First-principles data

[r2SCAN+rVV10] Ga dangling bond with two As and one O back-bond near the Al2O3/Ga-terminated GaAs(001) interface, 0.8 Å into the GaAs from interface 1, the upper cation-terminated (001) face of GaAs against Al2O3, total charge 0, reaction: Ga• + HF → Ga-F + H (remark: one path at one site in one model; the released atom ends up bonded, not free; not checked against measurements): transition-state energy relative to the isolated neutral dangling bond and gas-phase HF = -0.30 eV, reaction energy from isolated reactants to isolated products = -0.06 eV
[TASK on r2SCAN geometries] GaN:Ge (P6_3mc, N_Ge = 9.2×10²⁰ cm⁻³, substitutional on 2.08% of the Ga sublattice), regularly spaced neutral dopants, constrained to the pristine r2SCAN cell, no SO coupling (remark: not checked against measurements): no. of mobile electrons per dopant atom = 1
[rev-vdW-DF2] CHC adsorbed on Ni-terminated δ-Ni2Si(100) (axes b < a < c): minimum bond length from adsorbed-species carbon to surface nickel = 1.83 Å, d(C–C) in the adsorbate = 1.28 Å, carbon–hydrogen bond length in the adsorbate = 1.08 Å
[PBEsol] perovskite polymorph of CaHfO3, epitaxial (111) film, -2% in-plane biaxial strain, P21/c symmetry, axes apc ≤ bpc ≤ cpc (remark: not checked against measurements): lattice parameter a = 3.920 Å, cell length b = 3.966 Å, unit-cell edge length c = 3.966 Å, V/Z = 61.59 Å3, average inter-octahedral bond angle at the shared anions = 145.1 °, largest deviation of α, β or γ from 90° = 2.1 °
[r2SCAN] gallium zinc oxide (amorphous, 1 Ga per 1 Zn), O atom (bonded to 2 Ga and 1 Zn; to 2 Ga and 2 Zn without the defect; 3.19 Å from the defect) at interstitial H (charge -1; as a hydroxyl; nearest metals Ga at 2.5 Å, Ga at 2.5 Å, Zn at 2.5 Å, Zn at 2.6 Å and Zn at 2.8 Å) (remark: not checked against measurements; a learned potential made the glass; metals trap two of the electrons, and in HSE06 such forms are almost never as stable as charge +1; without the cell's charged background, about 0.2 eV higher per unit of positive charge; with the core hole its sign may differ): O 1s BE shift (initial state only) vs. mean O BE of the defect-free film = 0.26 eV, initial-state O 1s core-level binding energy shift relative to the same atom in the defect-free structure = 0.14 eV
[r2SCAN+rVV10] isolated slab with 5 metal-atom layers built from bulk P42/nmc ZrO2 in the (101) orientation, indices based on a 3.6 × 3.6 × 5.2 Å unit cell, -3% in-plane biaxial strain, no adsorbates (remark: not checked against measurements): avg. bond length of surface O (CN = 3) = 2.19 Å, avg. bond length of surface O (CN = 4) = 2.19 Å
[transition-state theory on rev-vdW-DF2//r2SCAN+rVV10] bare Mo(110), bis(acetylacetonato)dioxomolybdenum adsorbed on a full inhibitor layer of bis(dimethylamino)dimethylsilane (bound by SiMe2(NMe2)2 → SiC6H17N2* + ½ H2; 2.0 per nm²), 1.54 nm² cell (remark: not checked against measurements; it binds more strongly between the inhibitors; the adsorbed precursor is ionized, so this holds only at about one per cell; with estimated vibrations): Arrhenius activation energy of molecular desorption at 250 °C = 0.93 eV, log10[k_des,mol (s⁻¹)] at 150 °C = 7.5, log10[k_des,mol (s⁻¹)] at 250 °C = 9.6, log10[k_des,mol (s⁻¹)] at 350 °C = 11.1
[optB88-vdW//rev-vdW-DF2] the reaction Ir(CH2CHCHCH2)(Cp)* + O* → Ir(cyclo[CCHCHCHCH])(CH2CHCHCH2)* + OH* on Ir(211) (remark: the same calculation in rev-vdW-DF2 missed its lab check; the barrier may be far too high, as the path may not begin at the reactant's lowest pose): activation barrier from reactants adsorbed at infinite separation = 1.25 eV
[PBEsol + Boltzmann transport with electron-phonon scattering] CaPb in P4/mmm, No. 123 (remark: the same calculation in r2SCAN missed its lab check; the lattice has imaginary phonons at 295 K in one or more functionals; the phonons aren't converged): ρa(295 K), phonon-limited = 12.4 μΩ·cm, phonon-limited electrical resistivity along c at 295 K = 38.1 μΩ·cm, electron-phonon resistivity ρe-ph at 295 K (inverse of the orientationally averaged conductivity) = 16.0 μΩ·cm, electron mean free path λ at 295 K, from the ρλ product and the phonon-limited resistivity = 9.13 nm
[r2SCAN+rVV10] interstitial H near the interface of amorphous HfO2 on monolayer WSe2, 0.3 Å into the monolayer WSe2 from interface 1, bonded to 1 O at charge +1, bonded to 1 Hf at charge -1 (remark: one site in one model; its depth differs with its charge; the same calculation in HSE06 missed its lab check): effective electron correlation energy, U_eff, of the defect in charge state 0 = -2.39 eV
[RPBE + transition-state theory with a kT/h prefactor] regular Si–O bond near the a-SiO2/a-InGaZnO4 interface (model 2), 2.1 Å into the amorphous SiO2 from interface 1, total charge 0, reaction: Si-O + NH3 → Si-NH2 + H-O (remark: one path at one site in one model; may include a change elsewhere in the stack; not checked against measurements): log10(kf/s⁻¹) with zero-point energy correction at 125 °C = -9.0, log10(kf/s⁻¹) with zero-point energy correction at 400 °C = 0.2, log10 kr (s⁻¹, ZPE-corrected, T = 125 °C) = -2.2, log10 kr (s⁻¹, ZPE-corrected, T = 400 °C) = 4.2
[r2SCAN+rVV10 with PBEsol's Born charges and ε∞] TiO2 in the rutile structure with Sn occupying 1 of the Ti sites in 8 formula units, coherent (110) epilayer on SnO2, Cm symmetry, axes referred to the ideal rutile cell, a ≤ b, monodomain, constant-strain response at 0 K (remark: this method missed its lab check; the cell is polar, so this may be a frozen ferroelectric's response; undoped rutile TiO2 comes out much too soft): minimum eigenvalue of the total (electronic + ionic) dielectric tensor = 50.1, intermediate principal component of the diagonalized static dielectric tensor = 74.9, largest principal static dielectric constant = 81.7
[r2SCAN + spin-orbit coupling + Boltzmann transport with a constant mean free path] HfB12 in Fm-3m, r2SCAN structure (remark: the same calculation in r2SCAN missed its lab check): Hall carrier concentration nH at 295 K (from the magnitude of the mean RH) = 2.74 ×10²² cm⁻³, μH/λ at 295 K (mean free path λ in nm) = 1.75 cm² V⁻¹ s⁻¹
[r2SCAN on HSE06 geometries] monoclinic HfO2 in P21/c, interstitial O, charge -1, spin 1/2, about C1 symmetry, nucleus: O with 1 O at 2.03 Å and 3 Hf at 2.08 to 2.20 Å, 2.03 Å from the atom with the most spin (remark: this charge is never the stable one): ¹⁷O quadrupolar coupling constant CQ = -3.91 MHz, spin density integrated over the atom's Voronoi cell = 0.374 electrons
[PBEsol ΔSCF on r2SCAN+rVV10 geometries] bare Si(100) slab with p(2×2) dimer buckling, F atom (bonded to Si of the surface) of reacted SiF4 (split into F3Si (on Si) and F (on Si)), adsorbed at a surface density of 0.85 × 10¹⁴ per cm² (remark: not checked against measurements; other products may be lower): F 1s XPS chemical shift referenced to the F atom bonded to Si in the free SiF4 molecule = -4.10 eV
[HISS] O vacancy near the interface of monoclinic-phase HfO2(001) on an amorphous SiO2 layer, 2.2 Å into the amorphous SiO2 from interface 1, total charge +1, reaction: among the atoms of Si-H-Si, a step that breaks Hf-O, Hf-O, Si-O, Si-O and Si-H and forms Si-Si and O-H (remark: one path at one site in one model; may include a change elsewhere in the stack; the products have a lower arrangement; not checked against measurements): reaction energy = 2.44 eV
[ωB97M-V/SMD//B3LYP-D4 with no outer waters] [Cu(C5HF6O2)(H2O)2] in water, distorted tetrahedral, singlet, ligand bound by 2 carbonyl O; ligand, in any protonation state: hexafluoroacetylacetonate: lowest Wiberg bond order from Cu to the ligand's carbonyl O = 0.12, highest Wiberg bond order from Cu to the ligand's carbonyl O = 0.13, lowest Cu–H2O bond order (Wiberg) = 0.09, highest Wiberg bond index (WBI) between Cu and a coordinated water molecule = 0.12
[PBEsol ΔSCF on r2SCAN+rVV10 geometries] amorphous Si3N4 with 4.3 NH2 and 4.3 NH per nm², Ga atom (bonded to 3 C, and to N of the surface) of intact adsorbed GaMe3, coverage 0.86 per nm² (remark: not checked against measurements; one small patch, and a learned potential made the glass; the surface is metastable, as it has a lower form): Ga 2p3/2 CLS (ref. Ga bound to 3 C in GaMe3 gas) = -2.95 eV
[r2SCAN] alpha-aluminium oxide, fluorine–vacancy defect pair (F_{O}–Va_{Al}), in the q = -2 charge state (remark: such values missed their lab check, which had only other elements): Al 2p initial-state CLS (binding-energy scale, perfect-crystal reference) of one atom at a distance of 5.8 Å from the defect centre = -0.95 eV
[HSE06 on r2SCAN geometries] GaN (P63mc) with Ge on 6.25% of the Ga sites (2.7×10²¹ cm⁻³), periodic array of neutral dopants, at the undoped r2SCAN lattice, no spin-orbit coupling (remark: not checked against measurements): no. of mobile electrons per dopant atom = 1, theoretical undoped host band gap = 3.199 eV
[optB88-vdW//rev-vdW-DF2] hydrogen transfer to the surface (SiH4* → SiH3* + H*) on Si-terminated C54-TiSi2(111) with an initial Ti adatom density of 17.6 nm⁻², periodic surface cell of 1.36 square nanometres (remark: the same calculation in rev-vdW-DF2 missed its lab check on clean surfaces' barriers; an adsorbed state may be short-lived; it may split as it lands; the program warned about an electronic state; the saddle is mainly another motion than the bond's breaking): intrinsic activation energy of the surface step, from the adsorbed reactant = 0.02 eV
[ωB97X-D3(BJ)] gaseous ZrCl4⁻, doublet, anion of: zirconium tetrachloride: q_Hirshfeld(Zr) = 0.35 e, Hirshfeld net atomic charge on each chlorine = -0.34 e, Hirshfeld Nα − Nβ for the Zr atom = 0.84, Hirshfeld spin on each Cl = 0.04
[ωB97M-V/C-PCM//B3LYP-D4 with no outer waters] the aqueous equilibrium [WO2(C3H3O4)(OH)(H2O)] + C3H4O4 ⇌ [WO2(C3H3O4)2(H2O)] + H2O, ligand, in any protonation state: malonate (remark: not checked against measurements, and ωB97M-V/SMD's mean absolute error on binding constants is 8.1 log units): base-10 logarithm of the equilibrium constant at 25 °C = -6.5
[r2SCAN] face-centered cubic metallic rhodium, migration of the Mn_{Rh}–Va_{Rh} pair, path: the lowest for long-range travel: migration barrier = 1.79 eV